Calculations on the (0001) surface of Au3Mg2 (P-3m1) (5.6 Å film) with DFT (r2SCAN) yield a WF of 3.83 eV.
Calculations on the SrCu₂Sb₂ (100) surface (P4/nmm, #129) (9.0 Å film) with DFT-PBEsol yield a WF of 4.06 eV.
With DFT-PBE, we obtain for the CdAl₅ (001) surface (P2/m, #10) (7.2 Å film) a WF of 4.04 eV.
With DFT-PBEsol, we obtain for a (100) film of Y2Ni2Ge (about 8 Å thick (on the ordered crystal's own axes)) a WF of 3.56 eV.